DFT results

HSE06 ΔSCF on r²SCAN+rVV10 geometries predicts that a surface Al atom (bonded to 3 O, and to N of the adsorbate; 2.1 Å below the adsorbate-free surface's top heavy atom; one of 2 alike) beside the adsorbed product of the step O-H* + Hf(NEtMe)4 → O-Hf(NEtMe)3* + HNEtMe on chlorinated α-Al$_2$O$_3$(0001), with 5.1 terminal Cl and 5.1 bridging OH per nm² (coverage 0.73 × 10¹⁴ cm⁻²) (remark: its lab check passed, but had no case like this; the product may have lower forms) has an Al 2p3/2 core-level shift with respect to the substrate line of -0.70 eV.
r²SCAN ΔSCF on r²SCAN+rVV10 geometries gives a surface Al atom (bonded to 3 N, and to O of the adsorbate; 1.8 Å below the adsorbate-free surface's top heavy atom; Al-N 1.86 to 1.88 Å, Al-adsorbate O 1.93 Å) beside intact adsorbed acetylacetone (enol) on AlN(0001) with 3/4 ML of F (1 ML = one per top-layer Al atom) (coverage 1.00 × 10¹⁴ cm⁻²) (remark: its lab check passed, but had no case like this; the slab has an unscreened polarization field; the slab's own field lowers the top's lines by roughly 0.55 eV against the substrate's; a bond of the surface opens) an Al 2p3/2 core-level shift with respect to the substrate line of 0.46 eV and a ΔBE_initial(Al 2p3/2) vs. substrate peak of 0.26 eV.